Computed values

When a two-dimensional crystal of Cl2 Hg1 O2 Pb2 (C2/m) (2 layers) is calculated with rev-vdW-DF2, the cleavage energy is 0.4 J/m².
We ran HSE06+D3 on a sheet of HfS2 (R-3m) (2 layers) and found that its cleavage energy is 0.2 J/m².
We ran rVV10 on a two-dimensional crystal of scandium(III) selenide (R-3m) (3 layers) and found that its cleavage energy is 0.4 J/m².
We ran rev-vdW-DF2 on a two-dimensional crystal of Se8 Ti1 Zr3 (R-3m) (2 layers) and found that its cleavage energy is 0.3 J/m².